First-principles data

compound & symmetry & system & method & remark & result & experiment \\
\hline
(11-20) trigonal GaInAsSb surface & P3m1 & 8.7 Å thick & HSE & - & electron affinity χ 3.7 eV & - \\
zinc-blende BP & F-43m & - & GGA-PBE & doubtful: it includes the strain energy of another functional's geometry & E_f -0.4 eV per atom & formation enthalpy -29 kcal/mol (cubic, 295 K, from violet phosphorus) \\